DFT results

Within rev-vdW-DF2, an ordered monolayer of the phosphonic acid C11H25O3P (R-PO(OH)2 → RPO3H* + ½ H2, R = undecyl) on bare Pt(111) substrate (4.28 molecules per nm², 2 per cell) (remark: not checked against measurements) is found to have a ΔE$_{rxn}$ per molecule (vs uncoated surface + gas, negative if favourable) of -1.64 eV, a reaction energy per unit area relative to the uncoated surface and gas-phase molecules (negative = favorable) of -7.0 eV/nm² and a work function of the surface without the monolayer of 5.99 eV.

Within PBEsol (partly with r2SCAN force constants) + T-matrix and Boltzmann transport, Zn$_{i}$ in MgO (neutral) (remark: the same calculation in r2SCAN missed its lab check) is found to have a lattice contribution to the thermal conductivity at room temperature with 1 × 10¹⁷ defects per cm³ of 54.2 W/(m·K), a lattice thermal conductivity at room temperature for a defect concentration of 1 × 10¹⁸ cm⁻³ of 53.5 W/(m·K), a lattice thermal conductivity at room temperature for a defect concentration of 1 × 10¹⁹ cm⁻³ of 48.7 W/(m·K), a κ$_{latt}$(300 K) at a defect concentration of 1×10²⁰ cm⁻³ of 29.8 W/(m·K) and a lattice thermal conductivity at room temperature for a defect concentration of 1 × 10²¹ cm⁻³ of 10.6 W/(m·K).